GeSbTe3 in R-3 | r²SCAN+D3(BJ) | volume per atom: 32.7 A^3/atom
trigonal Cd4S7SeZn4 in P3m1, no. 156 | PET-OMAD-S (machine-learned potential) | E_f: -0.68 eV atom⁻¹